Calculated properties

r2SCAN+rVV10 run on ZrSb [P6_3/mmc] finished: theoretical E_gap = 0.00 eV
r2SCANh run on MnAu8Sc7S16 [C2/m] finished: theoretical E_gap = 0.76 eV